DFT results

| Crystal | Symmetry | Functional | Formation energy from the elements [eV per atom] |
|---|---|---|---|
| BaSrAg2PSb | Imm2 | r2SCAN | -0.85 |